First-principles data

SnPbW2S8 (space group P1, No. 1) by rVV10 -> E_f -0.4 eV per atom
BaSnSSe (space group Pmm2, No. 25) by PET-MAD-S 1.6 (machine-learned potential) -> lowest Γ-point phonon frequency excluding acoustic modes (imaginary reported as negative) -99.81 cm-1
Ba2Er2O5 (space group C2/m) by DFT (PBEsol) (remark: doubtful) -> direction-averaged hole mass m_h (harmonic mean) 7.231 m0
Mo4Pd (space group Fmmm, No. 69) by PET-OMat-S (machine-learned potential) -> cell volume per atom 16 A^3/atom